First-principles data

Crystal  Case  Method  Result
α-cristobalite SiO2(101) surface with 4.9 single silanols/nm²  etch step (*O)3SiCl + H2O(g) → (*O)2SiCl(OH) + *OH (H2O breaking the Si-O back bond), cell area 1.63 nm²  r2SCAN+rVV10  change in the cell's outward dipole (with the products adsorbed, from the surface before the step) 0.30 e Å
Si(100)-(2×1), with one H on each dimer atom  reaction Si-H* + AlMe2(OiPr) → Si-Me* + AlHMe(OiPr) (ligand's swap with surface hydrogen), 1.18 nm² cell  r2SCAN+rVV10  change in the cell's outward dipole (at the transition state, from the surface before the step) -0.05 e Å; Hirshfeld charge of the reacting Si atom (at the transition state) 0.13 e; Hirshfeld charge of the reacting H atom (at the transition state) -0.09 e; Hirshfeld charge of the reacting Al atom (at the transition state) 0.46 e; Hirshfeld charge of the reacting C atom (at the transition state) -0.21 e; change in the cell's outward dipole (after the step, with any gaseous product gone, from the surface before the step) 0.11 e Å